Calculated properties

Within r2SCAN shifted to the HSE06 gap, Al5C3N (P63mc) is found to have a refractive index at long wavelengths of 2.48, an electronic permittivity of 6.15, a refractive index at 589 nm of 2.59, a birefringence at long wavelengths of 0.154, a birefringence at 589 nm of 0.184 and an onset of direct absorption at 1 per μm of 3.17 eV.

Cs3Ho3NpS8 (R-3m) was studied in r2SCAN+rVV10 shifted to the HSE06 gap, where its refractive index at long wavelengths equals 2.10, its electronic permittivity equals 4.42, its refractive index at 589 nm equals 2.19, its birefringence at long wavelengths equals 0.105, its birefringence at 589 nm equals 0.135 and its Abbe number equals 16.

CsKSn2Bi2 (P3m1) was studied in r2SCAN shifted to the HSE06 gap with spin–orbit coupling, where its refractive index at long wavelengths equals 4.25, its electronic permittivity equals 18.1, its refractive index at 589 nm equals 3.74, its birefringence at long wavelengths equals 0.891, its birefringence at 589 nm equals 0.927 and its onset of direct absorption at 1 per μm equals 0.26 eV.

Ca2ScNbO6 (C2/m) was studied in r2SCAN shifted to the HSE06 gap, where its refractive index at long wavelengths equals 2.06, its electronic permittivity equals 4.24, its refractive index at 589 nm equals 2.11, its birefringence at long wavelengths equals 0.021, its birefringence at 589 nm equals 0.023 and its Abbe number equals 29.

ordered TiI1.5Cl1.5 (Amm2) was studied in r2SCAN+U+rVV10 shifted to the HSE06 gap, where its refractive index at long wavelengths equals 2.14, its electronic permittivity equals 4.56, its refractive index at 589 nm equals 2.33, its birefringence at long wavelengths equals 0.165, its birefringence at 589 nm equals 0.288 and its onset of direct absorption at 1 per μm equals 2.24 eV.

Rb2LiVCl6 (C2/m) was studied in r2SCAN+U+rVV10 shifted to the HSE06 gap, where its refractive index at long wavelengths equals 1.74, its electronic permittivity equals 3.02, its refractive index at 589 nm equals 1.77, its birefringence at long wavelengths equals 0.019, its birefringence at 589 nm equals 0.023 and its Abbe number equals 30.

Sr2MnNbO6 (C2/c) was studied in r2SCAN+U shifted to the HSE06 gap, where its refractive index at long wavelengths equals 2.17, its electronic permittivity equals 4.70, its refractive index at 589 nm equals 2.27, its birefringence at long wavelengths equals 0.046, its birefringence at 589 nm equals 0.077 and its onset of direct absorption at 1 per μm equals 2.85 eV.

Within r2SCAN shifted to the HSE06 gap, Li2Ta4O11 (R-3c) is found to have a refractive index at long wavelengths of 2.08, an electronic permittivity of 4.31, a refractive index at 589 nm of 2.13, a birefringence at long wavelengths of 0.064, a birefringence at 589 nm of 0.073 and a Abbe number of 29.

Within r2SCAN shifted to the HSE06 gap with spin–orbit coupling, Rb2PoBr6 (I4/m) is found to have a refractive index at long wavelengths of 2.17, an electronic permittivity of 4.70, a refractive index at 589 nm of 2.46, a birefringence at long wavelengths of 0.018, a birefringence at 589 nm of 0.049 and an onset of direct absorption at 1 per μm of 2.61 eV.

Mg2MnI6 (P-31m) was studied in r2SCAN+U+rVV10 shifted to the HSE06 gap, where its refractive index at long wavelengths equals 2.09, its electronic permittivity equals 4.35, its refractive index at 589 nm equals 2.15, its birefringence at long wavelengths equals 0.040, its birefringence at 589 nm equals 0.047 and its Abbe number equals 22.

Within r2SCAN shifted to the HSE06 gap, RbBaZnF6 (Imma) is found to have a refractive index at long wavelengths of 1.65, an electronic permittivity of 2.71, a refractive index at 589 nm of 1.91, a birefringence at long wavelengths of 0.296, a birefringence at 589 nm of 0.645 and an onset of direct absorption at 1 per μm of 1.89 eV.

When Ge (amorphous) is measured, the refractive index is 4 (long-wavelength limit). When Ge (diamond, Fd-3m) is measured, the electronic permittivity is 16.2. Within r2SCAN shifted to the HSE06 gap, Ge (P43212) is found to have a refractive index at long wavelengths of 4.89, an electronic permittivity of 23.9, a refractive index at 589 nm of 6.48, a birefringence at long wavelengths of 0.469, a birefringence at 589 nm of 0.774 and an onset of direct absorption at 1 per μm of 0.99 eV.

PuHCl (R-3m) was studied in r2SCAN+rVV10 shifted to the HSE06 gap, where its refractive index at long wavelengths equals 2.72, its electronic permittivity equals 7.40, its refractive index at 589 nm equals 2.34, its birefringence at long wavelengths equals 0.631, its birefringence at 589 nm equals 0.104 and its onset of direct absorption at 1 per μm equals 1.56 eV.

Within r2SCAN shifted to the HSE06 gap, KScS2 (P63/mmc) is found to have a refractive index at long wavelengths of 2.25, an electronic permittivity of 5.05, a refractive index at 589 nm of 2.37, a birefringence at long wavelengths of 0.136, a birefringence at 589 nm of 0.181 and a Abbe number of 13.

Within r2SCAN shifted to the HSE06 gap, CsNdF4 (P4/mmm) is found to have a refractive index at long wavelengths of 1.52, an electronic permittivity of 2.32, a refractive index at 589 nm of 1.53, a birefringence at long wavelengths of 0.012, a birefringence at 589 nm of 0.012 and a Abbe number of 88.

Within r2SCAN+rVV10 shifted to the HSE06 gap, C3H4N6O2 (P21/c) is found to have a refractive index at long wavelengths of 1.76, an electronic permittivity of 3.08, a refractive index at 589 nm of 1.80, a birefringence at long wavelengths of 0.258, a birefringence at 589 nm of 0.270 and a Abbe number of 25.

Li3RaAs2 (C2/m) was studied in r2SCAN shifted to the HSE06 gap, where its refractive index at long wavelengths equals 2.89, its electronic permittivity equals 8.33, its refractive index at 589 nm equals 3.32, its birefringence at long wavelengths equals 0.242, its birefringence at 589 nm equals 0.570 and its onset of direct absorption at 1 per μm equals 1.51 eV.

Within r2SCAN+rVV10 shifted to the HSE06 gap, Ba6BiAs2P (P21/c) is found to have a refractive index at long wavelengths of 2.81, an electronic permittivity of 7.87, a refractive index at 589 nm of 3.72, a birefringence at long wavelengths of 0.099, a birefringence at 589 nm of 0.143 and an onset of direct absorption at 1 per μm of 1.49 eV.

Within r2SCAN+rVV10 shifted to the HSE06 gap, U2H2I3Br (P3m1) is found to have a refractive index at long wavelengths of 2.31, an electronic permittivity of 5.36, a refractive index at 589 nm of 2.63, a birefringence at long wavelengths of 0.161, a birefringence at 589 nm of 0.620 and an onset of direct absorption at 1 per μm of 1.98 eV.

C12H14O7 (P21) was studied in r2SCAN+rVV10 shifted to the HSE06 gap, where its refractive index at long wavelengths equals 1.62, its electronic permittivity equals 2.62, its refractive index at 589 nm equals 1.64, its birefringence at long wavelengths equals 0.079, its birefringence at 589 nm equals 0.084 and its Abbe number equals 54.

NaTiBr4 (P2/m) was studied in r2SCAN+U+rVV10 shifted to the HSE06 gap, where its refractive index at long wavelengths equals 1.93, its electronic permittivity equals 3.74, its refractive index at 589 nm equals 2.01, its birefringence at long wavelengths equals 0.146, its birefringence at 589 nm equals 0.188 and its Abbe number equals 15.

Within r2SCAN+rVV10 shifted to the HSE06 gap, Cs5P2I (I4/mcm) is found to have a refractive index at long wavelengths of 2.34, an electronic permittivity of 5.49, a refractive index at 589 nm of 2.60, a birefringence at long wavelengths of 0.100, a birefringence at 589 nm of 0.069 and an onset of direct absorption at 1 per μm of 1.11 eV.

Within r2SCAN+U shifted to the HSE06 gap, Rb3Ba2UO6 (C2/m) is found to have a refractive index at long wavelengths of 1.84, an electronic permittivity of 3.39, a refractive index at 589 nm of 1.88, a birefringence at long wavelengths of 0.052, a birefringence at 589 nm of 0.058 and a Abbe number of 33.

Within r2SCAN+rVV10 shifted to the HSE06 gap, SmYNBr3 (C2/m) is found to have a refractive index at long wavelengths of 2.07, an electronic permittivity of 4.30, a refractive index at 589 nm of 2.14, a birefringence at long wavelengths of 0.060, a birefringence at 589 nm of 0.071 and a Abbe number of 22.

K4IO5 (I4) was studied in r2SCAN shifted to the HSE06 gap, where its refractive index at long wavelengths equals 1.76, its electronic permittivity equals 3.10, its refractive index at 589 nm equals 1.69, its birefringence at long wavelengths equals 0.166, its birefringence at 589 nm equals 0.100 and its onset of direct absorption at 1 per μm equals 1.91 eV.

C6H8ClNO2 (P-1) was studied in r2SCAN+rVV10 shifted to the HSE06 gap, where its refractive index at long wavelengths equals 1.77, its electronic permittivity equals 3.14, its refractive index at 589 nm equals 1.82, its birefringence at long wavelengths equals 0.332, its birefringence at 589 nm equals 0.389 and its Abbe number equals 22.

NH4FePO4·H2O (Pc) was studied in r2SCAN+U+rVV10 shifted to the HSE06 gap, where its refractive index at long wavelengths equals 1.63, its electronic permittivity equals 2.67, its refractive index at 589 nm equals 1.65, its birefringence at long wavelengths equals 0.035, its birefringence at 589 nm equals 0.036 and its Abbe number equals 60.

Within r2SCAN shifted to the HSE06 gap, ZrSn(PO4)2 (C2/m) is found to have a refractive index at long wavelengths of 1.84, an electronic permittivity of 3.38, a refractive index at 589 nm of 1.88, a birefringence at long wavelengths of 0.080, a birefringence at 589 nm of 0.087 and a Abbe number of 32.

Within r2SCAN shifted to the HSE06 gap, Ca2CuRuO6 (P21/c) is found to have a refractive index at long wavelengths of 3.33, an electronic permittivity of 11.1, a refractive index at 589 nm of 2.70, a birefringence at long wavelengths of 0.169, a birefringence at 589 nm of 0.364 and an onset of direct absorption at 1 per μm of 1.34 eV.

Cs2AgI3 (Pnma) was studied in r2SCAN+rVV10 shifted to the HSE06 gap, where its refractive index at long wavelengths equals 1.87, its electronic permittivity equals 3.49, its refractive index at 589 nm equals 1.92, its birefringence at long wavelengths equals 0.013, its birefringence at 589 nm equals 0.019 and its Abbe number equals 22.

Within r2SCAN shifted to the HSE06 gap with spin–orbit coupling, RbTl3Br4 (Cmmm) is found to have a refractive index at long wavelengths of 2.07, an electronic permittivity of 4.29, a refractive index at 589 nm of 2.19, a birefringence at long wavelengths of 0.004, a birefringence at 589 nm of 0.004 and an onset of direct absorption at 1 per μm of 2.79 eV.

FrAmCl3 (I4/mcm) was studied in r2SCAN+rVV10 shifted to the HSE06 gap, where its refractive index at long wavelengths equals 1.84, its electronic permittivity equals 3.37, its refractive index at 589 nm equals 1.98, its birefringence at long wavelengths equals 0.010, its birefringence at 589 nm equals 0.030 and its onset of direct absorption at 1 per μm equals 2.36 eV.